Simulation summary

Sc₈MnAl₂ (space group Immm) was studied in r²SCAN, where its mean spins by Hirshfeld partitioning (Mn) equals 3.03 μB. Within r²SCAN+U, V₂MoSiO₆ (space group P1) is found to have an rms vibrational amplitude of vanadium along a single axis at T = 298 K of 0.058 Å, an rms vibrational amplitude of molybdenum along a single axis at T = 298 K of 0.053 Å, an rms vibrational amplitude of silicon along a single axis at T = 298 K of 0.055 Å and an rms vibrational amplitude of oxygen along a single axis at T = 298 K of 0.065 Å.